First-principles data

Within HSE06, TiAlAg2 (space group Cmcm) is found to have a density of states within about 0.4 eV of the Fermi level of 0.549 states/eV per atom and a highest zone-centre vibration of the computed cell of 280.2 cm⁻¹.
Within HSE06, Cr5FeIr2N2 (space group I4/mmm) is found to have a density of states within about 0.4 eV of the Fermi level of 0.442 states/eV per atom, a spin polarisation near the Fermi level of 32.83 % and a largest spin moment on one atom of 3.462 μB.
Hf2SnPtSe8 (hafnium tin platinum selenide) (space group P2/m) (uniaxially strained by +2.4% along [100], zero transverse strain) was studied in r2SCAN+rVV10, where its density of states within about 0.4 eV of the Fermi level equals 0.220 states/eV per atom, its energy relative to the unstrained cell equals 4.059 meV/atom and its uniaxial stress, positive in tension equals 2.214 GPa.
Within LDA, Ta2AgCl12 (tantalum silver chloride) (space group P-1) (remark: doubtful: the average over energy may be far from the value at the Fermi level itself, and can even change the other way) is found to have a density of states within about 0.4 eV of the Fermi level of 0.223 states/eV per atom.
the W-Mo compound WMo3 (space group C2/m) was studied in r2SCAN, where its density of states within about 0.4 eV of the Fermi level equals 0.564 states/eV per atom.
ruthenium aluminide (space group P4/mmm) was studied in r2SCAN, where its density of states within about 0.4 eV of the Fermi level equals 0.734 states/eV per atom.
Within mBEEF, RuCo2NiSi8 (ruthenium cobalt nickel silicide) (space group P4/mmm) (remark: doubtful) is found to have a density of states within about 0.4 eV of the Fermi level of 0.316 states/eV per atom.
FePt2Ni (space group Cmmm) was studied in r2SCAN, where its density of states within about 0.4 eV of the Fermi level equals 0.640 states/eV per atom, its spin polarisation near the Fermi level equals -56.21 % and its largest spin moment on one atom equals 3.503 μB.
Au3CoNi2O6 (space group C2/m) was studied in PBEsol (remark: not the ground state), where its density of states within about 0.4 eV of the Fermi level equals 0.466 states/eV per atom, its spin polarisation near the Fermi level equals 49.37 %, its highest zone-centre vibration of the computed cell equals 596.2 cm⁻¹ and its largest spin moment on one atom equals 0.776 μB.
Within LDA, Mn2BiSe (manganese bismuth selenide) (space group C2/m) is found to have a density of states within about 0.4 eV of the Fermi level of 0.622 states/eV per atom, a spin polarisation near the Fermi level of -39.30 % and a largest spin moment on one atom of 4.319 μB.
Within LDA (VWN), CTi2 (space group P-3m1) is found to have a density of states within about 0.4 eV of the Fermi level of 0.870 states/eV per atom.
Sc4Ag4Al3In (space group Imm2) was studied in HISS, where its density of states within about 0.4 eV of the Fermi level equals 0.467 states/eV per atom and its energy of mixing from ScAgIn and ScAgAl in the P-6m2 structure equals 3.261 meV/atom.
Within AM05+SOC, FrRbSe2S2 (space group C2/m) is found to have a density of states within about 0.4 eV of the Fermi level of 0.462 states/eV per atom.
Au2CuLa3Mg3Zn3 (space group Imm2) was studied in AM05, where its density of states within about 0.4 eV of the Fermi level equals 0.545 states/eV per atom.
Within r2SCAN+SOC, Cu10InSn (space group C2/m) (-0.8% biaxial strain in the (010) plane) is found to have a density of states within about 0.4 eV of the Fermi level of 0.269 states/eV per atom.
CoRu3Sn8 (space group P422) was studied in HSE06, where its density of states within about 0.4 eV of the Fermi level equals 0.430 states/eV per atom.
Within AM05, the V-Pd-Cu compound V3PdCu (space group Fmm2) is found to have a density of states within about 0.4 eV of the Fermi level of 0.937 states/eV per atom.
the Zn-Au compound ZnAu (space group R-3m) (m/n superlattice, m = 4, n = 4) was studied in optB88-vdW, where its density of states within about 0.4 eV of the Fermi level equals 0.292 states/eV per atom.
Within r2SCAN+rVV10, CN5Nb6 (space group R32) is found to have a density of states within about 0.4 eV of the Fermi level of 0.318 states/eV per atom.
Sc6Pt4AlGa (space group C2/m) was studied in r2SCAN, where its density of states within about 0.4 eV of the Fermi level equals 0.549 states/eV per atom, its highest zone-centre vibration of the computed cell equals 381.5 cm⁻¹ and its energy of mixing from Sc3Pt2Al and Sc3Pt2Ga in the Immm structure equals 0.925 meV/atom.
GeSi4Sn (space group P3m1) was studied in LDA, where its density of states within about 0.4 eV of the Fermi level equals 0.098 states/eV per atom.
BaCuSn2Ge (space group I4mm) was studied in HISS, where its density of states within about 0.4 eV of the Fermi level equals 0.206 states/eV per atom, its highest zone-centre vibration of the computed cell equals 195.2 cm⁻¹ and its energy of mixing from BaCuSn3 and BaCuGe3 in the I4mm structure equals 8.699 meV/atom.
ZrTaSi (zirconium tantalum silicide) (space group P4/nmm) was studied in r2SCAN, where its density of states within about 0.4 eV of the Fermi level equals 0.383 states/eV per atom.
Within PBEsol, Fe2IrAl3 (space group P4/mmm) is found to have a density of states within about 0.4 eV of the Fermi level of 0.758 states/eV per atom, a spin polarisation near the Fermi level of -47.26 % and a largest spin moment on one atom of 0.591 μB.